Crystal; Space group; Method; Calculated smallest direct gap [eV]
alpha-Bi2SeO5; Aem2; AK13; 3.869
Na2CaPbBr6; R3; HSE06 hybrid DFT; 4.848